{"formula": "NaCaInF6 (sodium calcium indium fluoride)", "sg": "P3, #143", "xc": "vdW-DF-cx", "volume [Å³ per atom]": 12}
{"formula": "Cd4Mg2STe5", "sg": "P3m1, #156", "xc": "r²SCAN", "volume [Å³ per atom]": 33}
{"formula": "In2GaAl2P5 (indium gallium aluminum phosphide)", "sg": "I-4m2, #119", "xc": "evGW@r2SCAN", "theoretical smallest direct gap [eV]": 2.321}
{"formula": "LiHfRhPb", "sg": "F-43m", "xc": "GGA-PBEsol", "theoretical band gap [eV]": 1.3}
{"formula": "LuC8 (lutetium carbide)", "sg": "P6/mmm, #191", "case": "using the LaC8 cell parameters", "xc": "N12-SX", "theoretical band gap [eV]": 0.0}
{"formula": "Cs2GeF2Cl4", "sg": "I4/mmm", "case": "+3% biaxial strain in the (001) plane", "xc": "DD-PBE0", "theoretical smallest direct gap [eV]": 7.030}
{"formula": "CaAgSb (calcium silver antimonide)", "sg": "P6_3mc, #186", "xc": "GGA-PBEsol", "remark": "without LO-TO splitting", "top optical phonon [cm⁻¹]": 218}
{"formula": "KNaAg2C4N4", "sg": "P2/m", "case": "at 4 GPa", "xc": "GGA-PBEsol", "lattice constant a [Å]": 6.338, "lattice constant b [Å]": 3.428, "lattice constant c [Å]": 8.563, "density [g/cm³]": 3.422, "mean distance to the nearest neighbour [Å]": 1.531, "shortest distance from Ag to its first shell of neighbours [Å]": 2.006}
{"formula": "Zr3Zn", "sg": "Pm-3m", "xc": "r²SCAN", "lattice constant a [Å]": 4.343, "density [g/cm³]": 6.875, "mean distance to the nearest neighbour [Å]": 3.071}
{"formula": "Ag2HgGeTeSSe2", "sg": "P1, #1", "xc": "GGA-PBEsol", "lattice constant a [Å]": 5.930, "lattice constant b [Å]": 5.940, "lattice constant c [Å]": 7.212, "density [g/cm³]": 6.422, "mean distance to the nearest neighbour [Å]": 2.442}
{"formula": "ZnSnF6", "sg": "P312", "xc": "PET-MAD-S 1.6 (machine-learned potential)", "bulk modulus [GPa]": 54}
{"formula": "AgHg2GaS4", "sg": "I-42m", "xc": "evGW@r2SCAN", "theoretical band gap [eV]": 1.0}